We ran r2SCAN meta-GGA on Ba2TcO3 (space group Immm) and found that its shear modulus is 45 GPa and its Young's modulus is 117 GPa.